{"compound": "a-Al₂O₃ (7.2 OH/nm²)", "system": "reaction O-H* + Mo(PhEt)2 → O-Mo(PhEt)(PhEt·H)* (Mo(PhEt)2 = bis(ethylbenzene)molybdenum) at a full inhibitor layer of ethanol (bound by EtOH + OH* → C2H5O* + H2O; 5.4 per nm²), simulation cell cross-section 1.11 nm²", "method": "optB88-vdW//r2SCAN+rVV10", "remark": "not checked against measurements; a spectator ligand has slipped on or left its metal; from a constrained structure, not a true saddle; one patch of a glass that a learned potential made; the slab has a lower form", "ΔE‡ relative to the separated reactants [eV]": 2.39, "ΔETS, inhibited minus uninhibited surface, each at its best site [eV]": 2.36}
{"compound": "clean Ru(0001)", "system": "reaction Ru(dmpd)2 → C14H21Ru* + H* (by C-H scission; Ru(dmpd)2 = bis(2,4-dimethylpentadienyl)ruthenium) at a full inhibitor layer of butanethiol (bound by BuSH → C4H9S* + ½ H2; 5.7 per nm²), less one molecule per cell,, simulation cell cross-section 1.57 nm²", "method": "rev-vdW-DF2//r2SCAN+rVV10", "remark": "not checked against measurements; an unconfirmed saddle", "ΔE‡ relative to the separated reactants [eV]": 2.75, "surface reaction barrier starting from the adsorbed state [eV]": 3.32, "ΔETS, inhibited minus uninhibited surface, each at its best site [eV]": 5.70}
{"compound": "bare W(110)", "system": "reaction [C2H5O]* + Hf(NMe2)4 → NMe2* + [C2H5O]Hf(NMe2)3 (Hf(NMe2)4 = tetrakis(dimethylamido)hafnium) at a full inhibitor layer of ethanol (bound by EtOH → C2H5O* + ½ H2; 6.7 per nm²), less one molecule per cell,, 1.48 nm² cell", "method": "r2SCAN+rVV10", "remark": "not checked against measurements; from a constrained structure, not a true saddle; the reference layer relaxed to a lower form", "ΔE‡ relative to the separated reactants [eV]": 2.57, "surface reaction barrier starting from the adsorbed state [eV]": 3.28}
{"compound": "a-HfO₂ (6.7 OH/nm²)", "system": "reaction O-[C4H12NSi]* + Hf(NMe2)4 → O-Hf(NMe2)3* + [C4H12NSi]NMe2 (Hf(NMe2)4 = tetrakis(dimethylamido)hafnium) at a full inhibitor layer of bis(dimethylamino)dimethylsilane (bound by SiMe2(NMe2)2 + H* → SiC4H12N* + C2H7N; 1.7 per nm²), less one molecule per cell,, simulation cell cross-section 1.19 nm²", "method": "ωB97M-V//r2SCAN+rVV10", "remark": "not checked against measurements; from a constrained structure, not a true saddle; one patch of a glass that a learned potential made", "ΔE‡ relative to the separated reactants [eV]": -0.39, "surface reaction barrier starting from the adsorbed state [eV]": 1.10}
{"compound": "a-SiO₂ (4.1 OH/nm²)", "system": "reaction O-[C4H12NSi]* + Hf(MeCp)2Me(OMe) → O-Hf(MeCp)2(OMe)* + [C4H12NSi]Me (Hf(MeCp)2Me(OMe) = methoxo(methyl)bis(methylcyclopentadienyl)hafnium) at a full inhibitor layer of bis(dimethylamino)dimethylsilane (bound by SiMe2(NMe2)2 + H* → SiC4H12N* + C2H7N; 2.1 per nm²), simulation cell cross-section 1.45 nm²", "method": "ωB97M-V//r2SCAN+rVV10", "remark": "not checked against measurements; a higher saddle may lie on the way; an unconfirmed saddle; one patch of a glass that a learned potential made; the slab has a lower form", "ΔE‡ relative to the separated reactants [eV]": 1.73, "surface reaction barrier starting from the adsorbed state [eV]": 2.79}
{"compound": "amorphous Si3N4 with 4.3 NH2 and 4.3 NH per nm²", "system": "reaction Mo(NMe2)4 → MoC8H24N4* (in which the surface's N-Si bond parts; Mo(NMe2)4 = tetrakis(dimethylamido)molybdenum), 1.16 nm² cell", "method": "HSE06-D3(BJ)//r2SCAN+rVV10", "remark": "r2SCAN+rVV10 missed its lab check on barriers; a structure isn't fully relaxed; its edge-sharing tetrahedra may be unusually reactive; one patch of a glass that a learned potential made; the slab has a lower form", "ΔE‡ relative to the separated reactants [eV]": 0.59}
{"compound": "bare TiN(100)", "system": "reaction [C5H4N]* + Ru(chd)(CO)3 → [C5H4N]Ru(chd)(CO)2* + CO (Ru(chd)(CO)3 = tricarbonyl(1,3-cyclohexadiene)ruthenium) at a full inhibitor layer of pyridine (bound by pyridine → C5H4N* + ½ H2; 4.5 per nm²), 1.78 nm² cell", "method": "r2SCAN+rVV10", "remark": "not checked against measurements; from a constrained structure, not a true saddle", "ΔE‡ relative to the separated reactants [eV]": 5.99}
{"compound": "bare Cu(111)", "system": "reaction HfI4 → HfI3* + I* at a full inhibitor layer of acetic acid (bound by AcOH → C2H3O2* + ½ H2; 6.7 per nm²), 1.48 nm² cell", "method": "rev-vdW-DF2//r2SCAN+rVV10", "remark": "not checked against measurements; a higher saddle may lie on the way; from a constrained structure, not a true saddle; the inhibitors move aside, over an unknown barrier; the top may be a constrained point on the way into the layer", "ΔE‡ relative to the separated reactants [eV]": 0.38, "ΔETS, inhibited minus uninhibited surface, each at its best site [eV]": 2.35}
{"compound": "amorphous MoO3 with 4.1 OH per nm² (a model of molybdenum's native oxide)", "system": "reaction O-H* + Ru(tmm)(CO)3 → O-Ru(CO)3(tmm·H)* (Ru(tmm)(CO)3 = tricarbonyl(trimethylenemethane)ruthenium) at a full inhibitor layer of (dimethylamino)trimethylsilane (bound by SiMe3(NMe2) + H* → SiC3H9* + C2H7N; 2.7 per nm²), 1.46 nm² cell", "method": "r2SCAN+rVV10", "remark": "not checked against measurements; a higher saddle may lie on the way; a surface atom is drawn up, over an unknown barrier; an unconfirmed saddle; one patch of a glass that a learned potential made", "ΔE‡ relative to the separated reactants [eV]": 1.04, "surface reaction barrier starting from the adsorbed state [eV]": 1.55, "ΔETS, inhibited minus uninhibited surface, each at its best site [eV]": 0.99}
{"compound": "clean Mo(110)", "system": "reaction C6H17N2Si* + H2 → SiMe2(NMe2)2 + H* at a full inhibitor layer of bis(dimethylamino)dimethylsilane (bound by SiMe2(NMe2)2 → SiC6H17N2* + ½ H2; 2.0 per nm²), simulation cell cross-section 1.54 nm²", "method": "optB88-vdW//r2SCAN+rVV10", "remark": "r2SCAN+rVV10 missed its lab check on layers' densities and losses; a barrierless path may exist; a higher saddle may lie on the way", "ΔE‡ relative to the separated reactants [eV]": -0.02, "largest Ea from a path minimum [eV]": 1.02}